LiAlTiO4 (space group Imma), (110) surface
functional: DFT-r2SCAN
remark: may be polar
surface energy γ: 1.34 J m⁻²

lanthanum silver nickel oxide LaAg₃Ni₄O₁₂ (space group Im3̄)
functional: DFT-r2SCAN
site magnetic moment (max.): 0.97 μB
magnetic polarization J: 0.23 T
abs((N_↑ − N_↓)/(N_↑ + N_↓)) at EF: 100 %
FM stabilisation energy against the most favourable competing order: 19 meV per magnetic atom

scandium selenide Sc₃Se₂ (space group Pnma)
functional: DFT-r2SCAN
ΔHf: -1.45 eV per atom

cadmium tin antimonide CdSnSb₂ (space group I4̄2d)
functional: r²SCAN+rVV10
mean atomic volume: 34.4 Å^3/atom

Mg2Ge3O8 (space group C2/m)
functional: DFT-r2SCAN
ΔHf: -2.19 eV per atom

intermetallic MnCo₃Ga₄ (space group P4/mmm)
functional: DFT-r2SCAN
magnetic moment per atom: 0.27 μ_B/atom

cubic Li₃Bi(110) surface (space group Fm3̄m)
functional: DFT-r2SCAN
surface energy γ: 0.52 J m⁻²

hafnium titanium nickel hydride HfTiNi₂H₆ (space group Amm2)
functional: DFT-r2SCAN
density ρ: 8.04 g/cm3
formation energy with respect to competing phases: 0 meV atom⁻¹
energy of cohesion: 3.83 eV per atom
density of states at the Fermi energy: 0.25 per eV per atom

intermetallic Cs₃AuSn₄ (space group Pmmn)
functional: DFT-r2SCAN
bulk modulus B: 15 GPa

CuGePSe (space group Pca2₁)
functional: DFT-r2SCAN
ΔHf: -0.22 eV per atom

scandium zinc carbide Sc₃ZnC (space group Pm3̄m)
functional: DFT-r2SCAN
mean atomic volume: 18.1 Å^3/atom

Bi16O25 (space group I-42m)
functional: r²SCAN+rVV10
magnetic moment per atom: 0.05 μ_B/atom